Calculated properties

Task: estimate the DFT-PBEsol result for Ag$_{2}$Au [I4/mmm] (under biaxial strain of +3% in the (001) plane).
Answer: volume 16.9 Å³ per atom

Q: What does SevenNet-l3i5 (machine-learned potential) give for Cd$_{3}$In$_{3}$P$_{3}$Se$_{2}$S [Cm] (at a pressure of 0.5 GPa)?
A: The volume is 27.4 Å³ per atom.

Q: What does DFT-PBEsol give for K$_{2}$CaPbBr$_{6}$ [R3]?
A: The volume is 35.6 Å³ per atom.

Q: What does DFT (r2SCAN) give for ZnRh$_{2}$NiC [P4/mmm]?
A: The volume is 12.0 Å³ per atom.

Q: What does PBEsol+U give for Ti$_{6}$C [Cmmm]?
A: The volume is 15.9 Å³ per atom.

Q: What does hybrid DFT (HSE06) give for Ag$_{2}$CuAsTe$_{4}$ [I$\bar{4}$] (under biaxial strain of +2% in the (110) plane)?
A: The volume is 30.6 Å³ per atom.

Task: estimate the DFT (r2SCAN) result for TaPd6Zn [P4/mmm].
Answer: volume 14.9 Å³ per atom

Q: What does PET-OMat-S (machine-learned potential) give for Hf$_{3}$Zn$_{2}$Ga [P4/mmm]?
A: The volume is 18.2 Å³ per atom.

Q: What does AM05 give for MgY$_{2}$Ag [Fm$\bar{3}$m]?
A: The volume is 24.7 Å³ per atom.

Q: What does hybrid DFT (HSE06) give for Ti2Cu4Ni2B [I4/mmm]?
A: The volume is 12.1 Å³ per atom.

Q: What does PET-OMAD-S (machine-learned potential) give for Cu$_{3}$Au$_{2}$Sn [C2/m] (under biaxial strain of -1% in the (010) plane)?
A: The volume is 15.2 Å³ per atom.

Q: What does PBEsol0 give for K$_{2}$InGaH$_{4}$ [Amm2]?
A: The volume is 19.3 Å³ per atom.